[r2SCAN] half-Heusler BiRhZr, +2% biaxial strain in the (001) plane, other dimensions held (remark: doubtful): static dielectric constant = 25.9
[PBEsol] beta-gallia (C2/m): static dielectric constant = 11.9; vs lab value: static permittivity = 10 (β, monoclinic)
[r²SCAN+D3(BJ)] As2SnSe5 (P1): static dielectric constant = 9.2
[r2SCAN] SrBa3H4N4 (Imm2): static dielectric constant = 15.9
[PBEsol] CaRb2Cl2I2 (I4/mmm), +2% biaxial strain in the (001) plane: static dielectric constant = 9.3
[PBEsol] GaSiO3 (P-31m), +1.5% shear strain between [0001] and [11-20]: static dielectric constant = 8.3
[r2SCAN] AlNaAsH (P63mc): static dielectric constant = 10.0
[r²SCAN+D3(BJ)] Y3Se2SF3 (R32): static dielectric constant = 17.1
[PBEsol] thiogallate-type cadmium aluminum selenide: static dielectric constant = 9.3
[PBEsol] calcium dibromide (CaBr2) (Fm-3m): static dielectric constant = 11.0
[PBEsol] strontium thorium bromide (SrThBr6) (R-3), +2% biaxial strain in the (0001) plane, other dimensions held: static dielectric constant = 7.7
[r2SCAN] magnesium cadmium zinc selenide (Mg2Cd2ZnSe5) (Imm2): static dielectric constant = 8.5
[r2SCAN] sodium copper carbide (NaCuC2) (P4/mmm), +2% biaxial strain in the (110) plane (remark: doubtful): static dielectric constant = 6.3
[PBEsol] Zn2SiTe4 (I-42m): static dielectric constant = 11.9
[r²SCAN+D4] MgSiPAs (Cc): static dielectric constant = 10.4
[PBEsol] yttrium aluminum nitride (YAlN2) (P3m1): static dielectric constant = 12.2